[r2SCAN] Mg4Pd15Zn (space group P4/mmm): wavelength of the dip in reflectivity = 620 nm, reflectivity at the dip = 57 %
[r2SCAN] HoRuB2 (space group Pnma): ρλ along the worst axis = 23.3 ×10⁻¹⁶ Ω m²